DFT results

At the RPBE level, C15 ZrMo2 shows a net magnetic moment μ of 0.0 μB per atom.